DFT results

compound	symmetry	theory	mean distance from the Ba site to its 6 nearest neighbours [Å]
Sr2BaNbO6	C2/m, No. 12	DFT-r2SCAN	2.624
BaCaV2O7	C2	DFT-HSE06	2.699